electron-induced ion-pair dissociation of gaseous Ir(SiH₃)(CO)₄ into CO⁺ and Ir(SiH₃)(CO)₃⁻ / ωB97M-V//ωB97X-D3(BJ) (remark: not checked against measurements) / thermochemical threshold at 0 K 13.45 eV
gas-phase dissociative ionization e⁻ + MoOCl(OiPr) → MoO(OiPr) + Cl⁺ + 2 e⁻ / PBE0-D3(BJ)//ωB97X-D3(BJ) (remark: not checked against measurements) / thermochemical threshold at 0 K 17.29 eV
the gas-phase dissociative ionization e⁻ + EtNH2 → NHEt⁺ (rearranged) + H + 2 e⁻, parent molecule: ethylamine / PBE0-D3(BJ)//ωB97X-D3(BJ) / thermochemical threshold at 0 K 9.43 eV
the gas-phase ion-pair formation e⁻ + MoO2Cl2(NMe3) → MoO2Cl2⁻ + NMe3⁺ + e⁻ / PBE0-D3(BJ)//ωB97X-D3(BJ) (remark: not checked against measurements) / thermochemical threshold at 0 K 5.82 eV
gas-phase ion-pair formation e⁻ + SiMeBr3 → SiMeBr2⁺ + Br⁻ + e⁻ / CCSD(T)//ωB97X-D3(BJ) (remark: not checked against measurements) / thermochemical threshold at 0 K 7.82 eV
dissociative electron attachment to gas-phase CHF₂I yielding H⁻ and CF₂I / B2GP-PLYP-D3(BJ)//ωB97X-D3(BJ) (remark: not checked against measurements) / thermochemical threshold at 0 K 3.57 eV
gas-phase electron-impact dissociative ionization AgS + e⁻ → S⁺ + Ag + 2e⁻ / ωB97M-V//ωB97X-D3(BJ) (remark: not checked against measurements) / thermochemical threshold at 0 K 12.80 eV
gas-phase DI channel e⁻ + SnO(OH)₂ → 2e⁻ + Sn(OH)₂⁺ + O / r2SCAN-D4//ωB97X-D3(BJ) (remark: not checked against measurements) / thermochemical threshold at 0 K 11.80 eV
process BeI(g) + e⁻ → Be⁺(g) + I(g) + 2e⁻ / r2SCAN-D4//ωB97X-D3(BJ) (remark: not checked against measurements) / thermochemical threshold at 0 K 11.52 eV
gas-phase dissociative electron attachment e⁻ + TiCpCl → TiCp + Cl⁻ / B2GP-PLYP-D3(BJ)//ωB97X-D3(BJ) (remark: not checked against measurements; a ground state's spin is unsure) / thermochemical threshold at 0 K 1.98 eV
electron-induced ion-pair dissociation of gaseous MoBr₂(CO) into CO⁺ and MoBr₂⁻ / CCSD(T)//ωB97X-D3(BJ) (remark: not checked against measurements) / thermochemical threshold at 0 K 12.34 eV
the gas-phase dissociative electron attachment e⁻ + Co(CO)(NO)(N2) → Co(NO)(N2)⁻ + CO / PBE0-D3(BJ)//ωB97X-D3(BJ) (remark: not checked against measurements) / thermochemical threshold at 0 K 0.19 eV
gas-phase dissociative electron attachment e⁻ + SnCpCl3 → SnCpCl2⁻ (rearranged) + Cl / r2SCAN-D4//ωB97X-D3(BJ) (remark: not checked against measurements) / thermochemical threshold at 0 K -0.11 eV
the gas-phase dissociative ionization e⁻ + SiO → Si + O⁺ + 2 e⁻ / B2GP-PLYP-D3(BJ)//ωB97X-D3(BJ) (remark: not checked against measurements) / thermochemical threshold at 0 K 21.75 eV
gas-phase dissociative ionization e⁻ + Cu(CNMe) → Cu⁺ + CNMe + 2 e⁻, CNMe: methyl isocyanide / r2SCAN-D4//ωB97X-D3(BJ) (remark: not checked against measurements) / thermochemical threshold at 0 K 9.41 eV
dissociative attachment process e + ZrCl₄(OH₂) → Cl + ZrCl₃(OH₂)⁻ in the gas phase / PBE0-D3(BJ)//ωB97X-D3(BJ) (remark: not checked against measurements; a ground state's spin is unsure) / thermochemical threshold at 0 K 3.81 eV
the gas-phase dissociative electron attachment e⁻ + SnMe3(CH2SiMe3) → SnMe2(CH2SiMe3)⁻ + CH3 / r2SCAN-D4//ωB97X-D3(BJ) (remark: not checked against measurements) / thermochemical threshold at 0 K 0.97 eV
gas-phase electron-impact dissociative ionization FeBr₂(CO) + e⁻ → CO⁺ + FeBr₂ + 2e⁻ / B2GP-PLYP-D3(BJ)//ωB97X-D3(BJ) (remark: not checked against measurements) / thermochemical threshold at 0 K 14.55 eV
gas-phase ion-pair formation e⁻ + Et2S → CH3CH2SCH2⁺ + CH3⁻ + e⁻, parent molecule: diethyl sulfide / CCSD(T)//ωB97X-D3(BJ) (remark: not checked against measurements) / thermochemical threshold at 0 K 10.21 eV
gas-phase dissociative ionization e⁻ + SiF2(OSiMe3) → SiF2⁺ + OSiMe3 + 2 e⁻ / PBE0-D3(BJ)//ωB97X-D3(BJ) (remark: not checked against measurements) / thermochemical threshold at 0 K 14.34 eV
gas-phase dissociative electron attachment e⁻ + HfCp2Cl2 → HfCpCl2 + Cp⁻ / B2GP-PLYP-D3(BJ)//ωB97X-D3(BJ) (remark: not checked against measurements) / thermochemical threshold at 0 K 2.34 eV
formation of the FeCl⁺/Cl⁻ ion pair in electron collisions with free FeCl₂ molecules / B2GP-PLYP-D3(BJ)//ωB97X-D3(BJ) (remark: not checked against measurements) / thermochemical threshold at 0 K 9.09 eV
dissociative attachment process e + ReO₂Cl₂ → O + ReOCl₂⁻ in the gas phase / B2GP-PLYP-D3(BJ)//ωB97X-D3(BJ) (remark: not checked against measurements) / thermochemical threshold at 0 K 3.95 eV
gas-phase dissociative electron attachment e⁻ + SiCl4(NHMe2) → SiCl4⁻ + HNMe2 / B2GP-PLYP-D3(BJ)//ωB97X-D3(BJ) (remark: not checked against measurements) / thermochemical threshold at 0 K -0.46 eV
gas-phase ion-pair formation e⁻ + RuCpMe → RuCp⁺ + CH3⁻ + e⁻ / PBE0-D3(BJ)//ωB97X-D3(BJ) (remark: not checked against measurements) / thermochemical threshold at 0 K 8.68 eV
gas-phase electron-impact dissociative ionization Ti(SiCl₃)Cl₃ + e⁻ → SiCl₃⁺ + TiCl₃ + 2e⁻ / r2SCAN-D4//ωB97X-D3(BJ) (remark: not checked against measurements) / thermochemical threshold at 0 K 9.77 eV
the gas-phase ion-pair formation e⁻ + BFI2 → BFI⁺ + I⁻ + e⁻ / PBE0-D3(BJ)//ωB97X-D3(BJ) (remark: not checked against measurements) / thermochemical threshold at 0 K 7.93 eV
gas-phase dissociative ionization e⁻ + InBr3(OMe2) → InBr3 + Me2O⁺ + 2 e⁻ / ωB97M-V//ωB97X-D3(BJ) (remark: not checked against measurements) / thermochemical threshold at 0 K 10.71 eV
the gas-phase dissociative electron attachment e⁻ + GaCl(OMe) → Ga(OMe) + Cl⁻ / B2GP-PLYP-D3(BJ)//ωB97X-D3(BJ) (remark: not checked against measurements) / thermochemical threshold at 0 K -1.39 eV
dissociative attachment process e + SiH₂Br₂ → Br + SiH₂Br⁻ in the gas phase / ωB97M-V//ωB97X-D3(BJ) (remark: not checked against measurements) / thermochemical threshold at 0 K 1.84 eV
the gas-phase dissociative electron attachment e⁻ + ZrF4(C2H4) → ZrF4⁻ + C2H4 / B2GP-PLYP-D3(BJ)//ωB97X-D3(BJ) (remark: not checked against measurements) / thermochemical threshold at 0 K -0.20 eV
the gas-phase dissociative ionization e⁻ + Mo(EtCp)(CO)2(NO) → Mo(EtCp)(CO)(NO) + CO⁺ + 2 e⁻ / PBE0-D3(BJ)//ωB97X-D3(BJ) (remark: not checked against measurements) / thermochemical threshold at 0 K 16.30 eV